First-principles data

Cd4Sn2SeS7 [Pm] by MS2 → computed electronic band gap 1.95 eV
B-Ta2O5 [C2/c] by HSEsol → computed electronic band gap 4.56 eV [experimental value: Ta2O5 (phase not stated): band gap 4.2 eV (300 K)]